Computed values

crystal & case & functional & remark & result \\
\hline
reaction H2* → 2 H* on Si-terminated PtSi(011) (axes b < a < c) precovered with 12.7 Pt per nm² & 1.58 nm² surface supercell & harmonic transition-state theory on rev-vdW-DF2 & this method missed its lab check on clean surfaces' barriers; the layer has a lower arrangement that the search missed; the surface itself rearranges; counts from the reactant's rearranged layer; the layer is metastable & log10 of the reaction probability per collision from the gas (300 °C) -0.5 \\
reaction Rh(CH2CHCH2)(CO)2* → Rh(CH2CHCH)(CO)2* + H* on Si-terminated MnP-type RhSi(011) (axes b < a < c) precovered with 12.6 H per nm² & 1.58 nm² surface supercell & harmonic transition-state theory on RPBE//rev-vdW-DF2 & the layer rearranges into a higher form than its reference, and a lower one may exist; may be too fast, as any rise to the separated fragments isn't counted & log10 of the reaction probability per collision from the gas (300 °C, if the layer doesn't block it) -27.1 \\
MoBr$_{4}$* → MoBr$_{3}$* + Br* on the Si-terminated tetragonal MoSi$_{2}$(112) surface with 6.5 CH$_{3}$/nm² preadsorbed & 1.24 nm² surface supercell & harmonic transition-state theory on r2SCAN+rVV10//rev-vdW-DF2 & the same calculation in rev-vdW-DF2 missed its lab check on clean surfaces' barriers; the layer has a lower arrangement that the search missed; the surface itself rearranges; the layer rearranges into a higher form than its reference, and a lower one may exist; may include a further rebuilding of the surface; may be too fast, as any rise to the separated fragments isn't counted & log10 of the reaction probability per collision from the gas (300 °C, if the layer doesn't block it) -14.7 \\
the reaction Ir(acac)(CO)2* → Ir(CO)2* + acac* on Ir(111) precovered with 11.2 Al per nm² & 1.61 nm² cell, acac: acetylacetonate & harmonic transition-state theory on RPBE//rev-vdW-DF2 & the surface itself rearranges; the layer rearranges into a higher form than its reference, and a lower one may exist; the search may have missed a lower arrangement of the layer; no saddle was found on the path; may be too fast, as any rise to the separated fragments isn't counted & log10 of the reaction probability per collision from the gas (300 °C) 0.0 \\
Si$_{3}$H$_{8}$* dissociation into SiH$_{3}$SiHSiH$_{3}$* and H* on Si-terminated TaSi$_{2}$(10-12) with 15.7 preadsorbed F atoms per nm² & 1.53 nm² surface supercell & harmonic transition-state theory on RPBE//rev-vdW-DF2 & the layer has a lower arrangement that the search missed; the surface itself rearranges; counts from the reactant's rearranged layer; the top may be too high, as its layer is in a higher form than the reactant's; the search may have missed a lower arrangement of the layer; may include a further rebuilding of the surface & log10 of the reaction probability per collision from the gas (300 °C, if the layer doesn't block it) -29.2 \\
loss of one H atom from adsorbed CH$_{3}$CH(CH$_{3}$)OH to the Mo(110) surface, leaving CH$_{3}$CH(CH$_{2}$)OH* and H*, at an oxygen precoverage of 10.7 atoms per nm² & 1.12 nm² surface supercell & harmonic transition-state theory on optB88-vdW//rev-vdW-DF2 & the same calculation in rev-vdW-DF2 missed its lab check on clean surfaces' barriers; the layer has a lower arrangement that the search missed; the barrier may be too high, as the path starts above the reactants' lowest state; any barrier to entering the layer is left out; may be too fast, as any rise to the separated fragments isn't counted & log10 of the reaction probability per collision from the gas (300 °C, if the layer doesn't block it) -5.5 \\
the reaction CH3CH2OH* → CH3CH2O* + H* on Ru(0001) precovered with 3.1 Me-amd per nm² & 1.59 nm² cell, Me-amd: N,N'-dimethylacetamidinate & harmonic transition-state theory on RPBE//rev-vdW-DF2 & any barrier to entering the layer is left out & log10 of the reaction probability per collision from the gas (300 °C, if the layer doesn't block it) -20.0 \\
dissociation of adsorbed W(CH$_{3}$)$_{6}$ into adsorbed W(CH$_{3}$)$_{5}$ and CH$_{3}$ on the Si-terminated (112) surface of tetragonal WSi$_{2}$ carrying 7.2 H atoms per nm² & 1.24 nm² surface supercell & harmonic transition-state theory on rev-vdW-DF2 & this method missed its lab check on clean surfaces' barriers; any barrier to entering the layer is left out; may be too fast, as any rise to the separated fragments isn't counted & log10 of the reaction probability per collision from the gas (300 °C, if the layer doesn't block it) -5.6 \\
reaction Cu(dmap)2* → Cu(dmap)* + dmap* on Al-terminated θ-CuAl2(001) precovered with 2.7 C2H5 per nm² & 1.83 nm² cell, dmap: 1-dimethylamino-2-propoxide & harmonic transition-state theory on optB88-vdW//rev-vdW-DF2 & the same calculation in rev-vdW-DF2 missed its lab check on clean surfaces' barriers; the saddle has no imaginary mode on a rigid slab; the surface itself rearranges; may be too fast, as any rise to the separated fragments isn't counted & log10 of the reaction probability per collision from the gas (300 °C, if the layer doesn't block it) 0.0 \\
the reaction SiH4* → SiH3* + H* on Rh(211) precovered with 5.6 Cl per nm² & 1.07 nm² cell & harmonic transition-state theory on optB88-vdW//rev-vdW-DF2 & the same calculation in rev-vdW-DF2 missed its lab check on clean surfaces' barriers; any barrier to entering the layer is left out; no saddle, as the path falls straight to the products & log10 of the reaction probability per collision from the gas (300 °C, if the layer doesn't block it) -0.6 \\
reaction Ti(N(CH3)2)3(Cp)* → Ti(CH3NCH2)(N(CH3)2)2(Cp)* + H* on Si-terminated C54-TiSi2(111) precovered with 17.6 Ti per nm² & 1.82 nm² surface supercell & harmonic transition-state theory on optB88-vdW//rev-vdW-DF2 & the same calculation in rev-vdW-DF2 missed its lab check on clean surfaces' barriers; the program warned about an electronic state; may be too fast, as any rise to the separated fragments isn't counted & log10 of the reaction probability per collision from the gas (300 °C) 0.0 \\
reaction SiH$_{3}$N(CH$_{3}$)$_{2}$* → SiH$_{2}$N(CH$_{3}$)$_{2}$* + H* on Ru/Si-terminated CsCl-type RuSi(110) with 4.1 N(CH$_{3}$)$_{2}$ per nm² preadsorbed & 0.97 nm² surface supercell & harmonic transition-state theory on r2SCAN+rVV10//rev-vdW-DF2 & the same calculation in rev-vdW-DF2 missed its lab check on clean surfaces' barriers; the surface itself rearranges; the layer rearranges into a higher form than its reference, and a lower one may exist; an earlier saddle may be higher; may be too fast, as any rise to the separated fragments isn't counted & log10 of the reaction probability per collision from the gas (300 °C, if the layer doesn't block it) 0.0 \\
elementary step Al(C$_{2}$H$_{5}$)$_{2}$Cl* → Al(C$_{2}$H$_{5}$)$_{2}$* + Cl* at the Al/Co-terminated (110) surface of CoAl & - & harmonic transition-state theory on RPBE//rev-vdW-DF2 & - & log10 of the reaction probability per collision from the gas (300 °C) -1.4 \\
elementary step SiH$_{3}$CH$_{3}$(ads) → SiH$_{2}$CH$_{3}$(ads) + H(ads) on NiSi(111) terminated by both Ni and Si, at a 1-dimethylamino-2-propoxide precoverage of 1.9 nm⁻² & 1.54 nm² cell, dmap: 1-dimethylamino-2-propoxide & harmonic transition-state theory on optB88-vdW//rev-vdW-DF2 & the same calculation in rev-vdW-DF2 missed its lab check on clean surfaces' barriers; the layer has a lower arrangement that the search missed; the saddle has no imaginary mode on a rigid slab; the barrier may be too low, as DFT didn't follow the whole path; any barrier to entering the layer is left out & log10 of the reaction probability per collision from the gas (300 °C, if the layer doesn't block it) -1.0 \\
AlI$_{3}$* → AlI$_{2}$* + I* step on Al-terminated Al$_{3}$Ti(110) at a N(CH$_{3}$)$_{2}$ precoverage of 3.6 nm⁻² & 1.4 nm² surface supercell & harmonic transition-state theory on r2SCAN+rVV10//rev-vdW-DF2 & the same calculation in rev-vdW-DF2 missed its lab check on clean surfaces' barriers; the barrier may be too high, as the path starts above the reactants' lowest state; the saddle has no imaginary mode on a rigid slab; the layer rearranges into a higher form than its reference, and a lower one may exist; may be too fast, as any rise to the separated fragments isn't counted & log10 of the reaction probability per collision from the gas (300 °C, if the layer doesn't block it) -2.1 \\
the reaction Ni(CH2CHCH2)(Cp)* → Ni(Cp)* + CH2CHCH2* on Ni-terminated δ-Ni2Si(100) (axes b < a < c) precovered with 1.9 CH2CHCH2 per nm² & 1.05 nm² cell & harmonic transition-state theory on optB88-vdW//rev-vdW-DF2 & the same calculation in rev-vdW-DF2 missed its lab check on clean surfaces' barriers; the layer rearranges into a higher form than its reference, and a lower one may exist; no saddle was found on the path; may be too fast, as any rise to the separated fragments isn't counted & log10 of the reaction probability per collision from the gas (300 °C, if the layer doesn't block it) 0.0 \\
MoF$_{5}$* → MoF$_{4}$* + F* step on Si-terminated Mo$_{3}$Si(110) at a CH$_{3}$ precoverage of 5.9 nm⁻² & 1.35 nm² surface supercell & harmonic transition-state theory on r2SCAN+rVV10//rev-vdW-DF2 & the same calculation in rev-vdW-DF2 missed its lab check on clean surfaces' barriers; the surface itself rearranges; the layer rearranges into a higher form than its reference, and a lower one may exist; may be too fast, as any rise to the separated fragments isn't counted; further bonds break past the saddle & log10 of the reaction probability per collision from the gas (300 °C, if the layer doesn't block it) 0.0 \\
decomposition of Si$_{3}$H$_{8}$* to SiH$_{3}$SiHSiH$_{3}$* + H* over Co/Si-terminated CoSi(100) in the presence of coadsorbed CO (3.4 nm⁻²) & 1.17 nm² surface supercell & harmonic transition-state theory on r2SCAN+rVV10//rev-vdW-DF2 & the same calculation in rev-vdW-DF2 missed its lab check on clean surfaces' barriers; the barrier may be too low, as DFT didn't follow the whole path; the slab's lower magnetic state isn't used & log10 of the reaction probability per collision from the gas (300 °C, if the layer doesn't block it) 0.0 \\
SiH$_{2}$I$_{2}$* → SiHI$_{2}$* + H* step on Si-terminated NbSi$_{2}$(10-12) at a CH$_{3}$ precoverage of 7.8 nm⁻² & 1.53 nm² surface supercell & harmonic transition-state theory on r2SCAN+rVV10//rev-vdW-DF2 & the same calculation in rev-vdW-DF2 missed its lab check on clean surfaces' barriers; the surface itself rearranges; the layer rearranges into a higher form than its reference, and a lower one may exist; may include a further rebuilding of the surface; any barrier to entering the layer is left out & log10 of the reaction probability per collision from the gas (300 °C, if the layer doesn't block it) -11.4 \\
dissociation of adsorbed Al(CH$_{3}$)$_{2}$Cl into adsorbed Al(CH$_{3}$)$_{2}$ and Cl on Al/Sc-terminated Al$_{3}$Sc(111) with 7.7 preadsorbed Br atoms per nm² & 1.16 nm² surface supercell & harmonic transition-state theory on r2SCAN+rVV10//rev-vdW-DF2 & the same calculation in rev-vdW-DF2 missed its lab check on clean surfaces' barriers; the saddle has no imaginary mode on a rigid slab; any barrier to entering the layer is left out; the saddle is mainly another motion than the bond's breaking; may be too fast, as any rise to the separated fragments isn't counted & log10 of the reaction probability per collision from the gas (300 °C, if the layer doesn't block it) -10.7 \\
the reaction IrCl(CO)3* → IrCl(CO)2* + CO* on Si-terminated IrSi(011) (axes b < a < c) precovered with 7.6 CH3 per nm² & 1.57 nm² cell & harmonic transition-state theory on r2SCAN+rVV10//rev-vdW-DF2 & the same calculation in rev-vdW-DF2 missed its lab check on clean surfaces' barriers; the layer rearranges into a higher form than its reference, and a lower one may exist; any barrier to entering the layer is left out; may be too fast, as any rise to the separated fragments isn't counted & log10 of the reaction probability per collision from the gas (300 °C, if the layer doesn't block it) -6.2 \\
the reaction SiCl4* → SiCl3* + Cl* on Si-terminated CoSi2(111) precovered with 9.0 Cl per nm² & 1.12 nm² cell & harmonic transition-state theory on RPBE//rev-vdW-DF2 & the barrier may be too high, as the path starts above the reactants' lowest state; the saddle has no imaginary mode on a rigid slab; the surface itself rearranges; the layer rearranges into a higher form than its reference, and a lower one may exist; may include a further rebuilding of the surface; the saddle is mainly another motion than the bond's breaking; may be too fast, as any rise to the separated fragments isn't counted & log10 of the reaction probability per collision from the gas (300 °C, if the layer doesn't block it) -43.6 \\
reaction Ni(Me-amd)2* → Ni(Me-amd)* + Me-amd* on Al/Ni-terminated NiAl(110) precovered with 12.2 Al per nm² & 1.64 nm² cell, Me-amd: N,N'-dimethylacetamidinate & harmonic transition-state theory on rev-vdW-DF2 & this method missed its lab check on clean surfaces' barriers; the barrier may be far too high, as the top wasn't joined to the reactant; no saddle, as the path falls straight to the products; may be too fast, as any rise to the separated fragments isn't counted; further bonds break past the saddle & log10 of the reaction probability per collision from the gas (300 °C) 0.0 \\